{"formula": "Co2PtNi8 (100) surface", "sg": "C2/m, no. 12", "case": "6.1 Å film", "xc": "hybrid DFT (HSE06)", "remark": "doubtful: it includes the strain energy of another functional's geometry", "surface energy per unit area [J/m2]": 1.89}
{"formula": "ScPdAuZn", "sg": "F-43m, no. 216", "xc": "r²SCAN+D3(BJ)", "D(E) averaged from about 0.2 eV below to about 0.2 eV above E_F [states/eV per atom]": 0.438, "mean Fermi speed [10⁵ m/s]": 7.420}
{"formula": "Sr4SiGeF16", "sg": "C2/m, no. 12", "xc": "DFT (PBEsol)", "formation enthalpy [eV/atom]": -3.47}
{"formula": "YNpSb2", "sg": "P4/mmm, no. 123", "xc": "PBEsol+SOC", "D(E) averaged from about 0.2 eV below to about 0.2 eV above E_F [states/eV per atom]": 1.698, "maximum local spin moment [Bohr magnetons]": 3.323, "maximum on-site orbital magnetic moment (absolute value) [Bohr magnetons]": 4.177}
{"formula": "NaCuZrS3", "sg": "Cmcm", "case": "Co substituting for Cu, 1 in 6", "xc": "r²SCAN+rVV10", "remark": "doubtful: it includes the strain energy of another functional's geometry", "substitution energy E_sub [eV]": 0.20}
{"formula": "Fr4SbAs5", "sg": "Cm, no. 8", "xc": "hybrid DFT (HSE06)", "formation enthalpy [eV/atom]": -0.43}
{"formula": "Cr2ZrS4 (001) surface", "sg": "C2/m, no. 12", "case": "16.2 Å film", "xc": "DFT (r2SCAN)", "magnetization M [Bohr magnetons per atom]": 0.92}
{"formula": "zincblende AlAs", "case": "iron-for-aluminum substitution (Fe_Al), 1 in 27", "xc": "PBEsol+SOC", "net spin magnetic moment per cell [Bohr magnetons]": 4.955, "maximum local spin moment [Bohr magnetons]": 3.388, "maximum on-site orbital magnetic moment (absolute value) [Bohr magnetons]": 0.083}
{"formula": "TiN3Cl3", "sg": "P-1", "case": "neutral Cl vacancy (site 2 of 3), 28-atom cell, from the pure elements", "xc": "r²SCAN+rVV10", "E_form [eV]": 2.36}
{"formula": "MgZr2N", "sg": "R3m, no. 160", "xc": "DFT (PBEsol)", "lowest zone-center optical phonon frequency (negative if imaginary) [1/cm]": 124.4}
{"formula": "BaAl2Ge2 (101) surface", "sg": "I4/mmm, no. 139", "case": "16.1 Å film", "xc": "DFT (PBEsol)", "mean distance to the closest neighbouring atom [Å]": 2.731, "separation of the film's two opposite outermost atomic planes [Å]": 14.87, "closest atom–atom distance [Å]": 2.496}
{"formula": "CaAg2GaS4 (100) surface", "sg": "I-42m, no. 121", "case": "16.9 Å film", "xc": "hybrid DFT (HSE06)", "WF [eV]": 6.69}